First-principles data

| crystal | symmetry | system | theory | remark | A_iso(¹⁸¹Ta) [MHz] |
|---|---|---|---|---|---|
| polar orthorhombic HfO2 | Pca2_1 | Sc substituting for Hf next to Ta substituting for Hf (Sc(Hf)–Ta(Hf)), charge -1, spin 1/2, about C1 symmetry, nucleus: Ta with 7 O at 1.98 to 2.33 Å, part of the defect and with the most spin | HSE | transition-metal guests' couplings missed their lab check; much of the isotropic part may be the PAW potential's error; the PAW potential made test molecules' isotropic parts too large; the electron may be partly the host's own; the orbital term is left out, and may be large; the isotropic part lacks core polarization; in a test radical the isotropic part was over 25% off the all-electron value | -466 |